HfNbS4 [P-3m1, no. 164], neutral V_Hf center, cell size N_atoms = 24 by revTPSS → density of electronic states g(E) within roughly 0.4 eV on either side of the Fermi level 0.665 states/eV per atom
MnCo (110) surface [Pm-3m, no. 221], film thickness 9.9 Å by optB86b-vdW → work function φ 4.94 eV